Computed values

## SiC (F-43m), Sb on Si's site at the intrinsic stacking fault on (111), charge +1, relative to its site in the bulk on the polar fault's lower-energy side
r2SCAN (VASP) results
remark: not checked against measurements; uncertain by about 0.01 eV from the potential step across the fault
E_seg (hexagonal stacking, 0.3 Å from the fault midplane toward the cation face): 0.096 eV
E_site (hexagonal stacking, 2.2 Å from the fault midplane toward the anion face): 0.200 eV
site energy at 2.8 Å from the fault center toward the cation face (cubic stacking): 0.024 eV
relative energy of the site in a cubic-stacked layer 4.7 Å from the fault centre towards the anion-terminated face: 0.251 eV
relative energy of the site in a cubic-stacked layer 12.3 Å from the fault centre towards the anion-terminated face: 0.245 eV

## elemental ruthenium (Fm3̄m, No. 225), Y_Ru at the (111) intrinsic stacking fault, relative to its site in the bulk
RPBE on rescaled r2SCAN geometries (VASP) results
remark: not checked against measurements
site energy at 1.1 Å from the fault center (hexagonal stacking): 0.830 eV
site energy ΔE in a cubic (ABC) stacking environment, 3.2 Å from the central plane of the planar defect: 0.185 eV
site energy ΔE in a cubic (ABC) stacking environment, 5.4 Å from the central plane of the planar defect: -0.104 eV

## GaAs (F-43m), Ge on As's site at the antiphase boundary on (110), after sliding sideways from the ideal structure, charge -1, relative to its site in the bulk
r2SCAN (VASP) results
remark: not checked against measurements
site energy at 1.1 Å from the fault center with 1 As and 3 Ga neighbors: -0.349 eV
segregation energy at a site with 4 gallium neighbours, 3.0 Å from the fault centre: 0.050 eV
segregation energy at a site with 4 gallium neighbours, 5.0 Å from the fault centre: -0.014 eV
segregation energy at a site with 4 gallium neighbours, 7.0 Å from the fault centre: 0.024 eV

## elemental silicon (Fd3̄m, No. 227), Bi_Si at the ESF on the (111) plane, charge +1, relative to its site in the bulk
r2SCAN (VASP) results
remark: not checked against measurements
site energy ΔE in a cubic (ABC) stacking environment, 1.2 Å from the central plane of the planar defect: 0.005 eV
site energy at 2.0 Å from the fault center (hexagonal stacking): -0.076 eV
site energy at 4.3 Å from the fault center (hexagonal stacking): -0.074 eV
site energy ΔE in a cubic (ABC) stacking environment, 5.1 Å from the central plane of the planar defect: -0.004 eV
site energy ΔE in a cubic (ABC) stacking environment, 13.8 Å from the central plane of the planar defect: -0.001 eV

## germanium (Fd3̄m, No. 227), In_Ge at the (111) intrinsic stacking fault, charge 0, with its carrier, as in a heavily doped crystal, relative to its site in the bulk
HSE06 on r2SCAN geometries (VASP) results
remark: not checked against measurements; the cell has little or no gap
site energy at 0.4 Å from the fault center (hexagonal stacking): -0.106 eV
site energy at 2.9 Å from the fault center (hexagonal stacking): -0.076 eV

## indium monophosphide (F4̄3m, No. 216), C substituting for P at the (111) coherent twin boundary, a rotation twin, charge -1, relative to its site in the bulk on the polar fault's lower-energy side
HSE06 on r2SCAN geometries (VASP) results
remark: not checked against measurements; uncertain by about 0.005 eV from the potential step across the fault
E_seg (hexagonal stacking, 1.3 Å from the fault midplane toward the cation face): 0.021 eV
relative energy of the site in a cubic-stacked layer 2.1 Å from the fault centre towards the anion-terminated face: 0.009 eV

## gallium(III) antimonide (F4̄3m, No. 216), S_Sb at the (110) APB, charge +1, relative to its site in the bulk
HSE06 on r2SCAN geometries (VASP) results
remark: not checked against measurements
site energy at 1.2 Å from the fault center with 3 Ga and 1 Sb neighbors: 0.364 eV
segregation energy at a site with 4 gallium neighbours, 3.2 Å from the fault centre: -0.044 eV

## indium monoantimonide (F4̄3m, No. 216), Te_Sb at the (111) intrinsic stacking fault, charge +1, relative to its site in the bulk on the polar fault's lower-energy side
r2SCAN (VASP) results
remark: not checked against measurements; uncertain by about 0.005 eV from the potential step across the fault
E_site (hexagonal stacking, 0.5 Å from the fault midplane toward the anion face): -0.023 eV
E_seg (hexagonal stacking, 3.3 Å from the fault midplane toward the cation face): -0.012 eV
relative energy of the site in a cubic-stacked layer 4.3 Å from the fault centre towards the anion-terminated face: 0.000 eV
site energy at 7.1 Å from the fault center toward the cation face (cubic stacking): 0.004 eV

## GaP (F-43m), Tl on Ga's site at the coherent twin boundary on (111), a rotation twin, charge 0, relative to its site in the bulk
HSE06 on r2SCAN geometries (VASP) results
remark: not checked against measurements
E_site (hexagonal stacking, 1.2 Å from the fault midplane toward the anion face): -0.033 eV
site energy at 2.0 Å from the fault center toward the cation face (cubic stacking): -0.003 eV

## metallic silver (Fm3̄m, No. 225), Bi_Ag at the (111) intrinsic stacking fault, relative to its site in the bulk
r2SCAN (VASP) results
remark: not checked against measurements
site energy at 1.2 Å from the fault center (hexagonal stacking): -0.052 eV
site energy ΔE in a cubic (ABC) stacking environment, 3.6 Å from the central plane of the planar defect: -0.020 eV
site energy ΔE in a cubic (ABC) stacking environment, 5.9 Å from the central plane of the planar defect: -0.006 eV
site energy ΔE in a cubic (ABC) stacking environment, 10.7 Å from the central plane of the planar defect: -0.001 eV

## aluminium antimonide (F4̄3m, No. 216), Te_Sb at the (111) intrinsic stacking fault, charge +1, relative to its site in the bulk on the polar fault's lower-energy side
HSE06 on r2SCAN geometries (VASP) results
remark: not checked against measurements; uncertain by about 0.005 eV from the potential step across the fault
E_site (hexagonal stacking, 0.5 Å from the fault midplane toward the anion face): -0.006 eV
E_seg (hexagonal stacking, 3.1 Å from the fault midplane toward the cation face): -0.006 eV

## aluminium (Fm3̄m, No. 225), Sb_Al at the (111) intrinsic stacking fault, relative to its site in the bulk
r2SCAN (VASP) results
remark: not checked against measurements
site energy at 1.2 Å from the fault center (hexagonal stacking): -0.116 eV
site energy ΔE in a cubic (ABC) stacking environment, 3.5 Å from the central plane of the planar defect: -0.016 eV
site energy ΔE in a cubic (ABC) stacking environment, 5.8 Å from the central plane of the planar defect: -0.022 eV
site energy ΔE in a cubic (ABC) stacking environment, 10.4 Å from the central plane of the planar defect: 0.007 eV

## aluminum monophosphide (F4̄3m, No. 216), Cu interstitial at the (111) ISF, charge +1, relative to its lowest site in the bulk on the polar fault's lower-energy side
HSE06 on r2SCAN geometries (VASP) results
remark: not checked against measurements; uncertain by about 0.005 eV from the potential step across the fault
site energy at 2.7 Å from the fault center toward the cation face, next to 3 P: 0.262 eV
site energy at 5.2 Å from the fault center toward the cation face, next to 4 P: -0.003 eV

## carbon (Fd3̄m, No. 227), Tl_C at the (111) intrinsic stacking fault, charge -1, relative to its site in the bulk
PBEsol on rescaled r2SCAN geometries (VASP) results
remark: not checked against measurements
site energy at 0.3 Å from the fault center (hexagonal stacking): -1.056 eV
site energy at 1.8 Å from the fault center (hexagonal stacking): -0.424 eV